* CdHg2Se2Te(1 0 0) surface (space group No. 36), slab thickness = 19.8 Å: HSE calculated Eg (direct) 1.055 eV
* Cu2HgGeS3Te(0 1 0) surface (space group No. 8), slab thickness = 11.9 Å: HSE calculated Eg (direct) 1.618 eV
* CuBSe2(0 1 0) surface (space group No. 33), slab thickness = 7.3 Å: N12-SX calculated Eg (direct) 2.677 eV
* TiSiC2 (space group Pmc21), (110) surface, 11.4 Å film: SCAN calculated Eg (direct) 1.033 eV
* Na6OTe2(10-10) surface (space group No. 164), slab thickness = 5.9 Å: HSE12s calculated Eg (direct) 1.520 eV
* ZrMoSe4 (space group No. 8): HSE03 calculated Eg (direct) 0.474 eV
* TaMoSi2C4 (space group P3m1), (11-20) surface, 6.3 Å film: HSE (remark: doubtful) calculated Eg (direct) 0.210 eV
* BaI4(1 0 0) surface (space group No. 2), slab thickness = 17.2 Å: MS1 calculated Eg (direct) 1.850 eV
* potassium nitrite(0 1 0) surface (space group No. 14), slab thickness = 4.8 Å: HSEsol calculated Eg (direct) 4.738 eV
* YSc4AlN6(1 0 0) surface (space group No. 12), slab thickness = 9.5 Å: HSE (remark: doubtful: the cell's symmetry or starting geometry may have kept it from a lower structure) calculated Eg (direct) 1.599 eV
* RbAuSeS2 (space group C2/c), (110) surface, 10.9 Å film: HSE calculated Eg (direct) 2.722 eV
* W2SeTe3 (space group P21/m), sheet, 1 layer: GW (G0W0 from PBEsol) calculated Eg (direct) 1.830 eV